Compound, Space group, Theory, Result
PtCuAl2, Fm-3m, PBEsol, second-order elastic constant C44 97.73 GPa; Voigt-Reuss-Hill Poisson ratio ν_VRH 0.395
Cs₃F₂Cl, P3̄m1, SevenNet-0+D3(BJ) (machine-learned potential), second-order elastic constant C44 11.70 GPa; Voigt-Reuss-Hill Poisson ratio ν_VRH 0.281; longitudinal acoustic velocity (polycrystalline average) 2.778 km s⁻¹; polycrystalline transverse sound velocity 1.534 km s⁻¹; Debye characteristic temperature from elastic data 160.8 K
Pt₃Nb, Pm3̄m, PBEsol, second-order elastic constant C44 98.44 GPa; Voigt-Reuss-Hill Poisson ratio ν_VRH 0.355; longitudinal acoustic velocity (polycrystalline average) 4.682 km s⁻¹; polycrystalline transverse sound velocity 2.218 km s⁻¹; Debye characteristic temperature from elastic data 298.6 K
Al₄CuAg, R3̄m, PET-MAD-S 1.6 (machine-learned potential), second-order elastic constant C44 47.51 GPa; Voigt-Reuss-Hill Poisson ratio ν_VRH 0.294; longitudinal acoustic velocity (polycrystalline average) 5.977 km s⁻¹; polycrystalline transverse sound velocity 3.229 km s⁻¹; Debye characteristic temperature from elastic data 415.1 K